We ran LDA on the (110) facet of CuAl4 (I4/mmm) (slab thickness = 4.0 Å) (remark: doubtful) and found that its density of states within about 0.2 eV of the Fermi level is 0.533 states/eV per atom.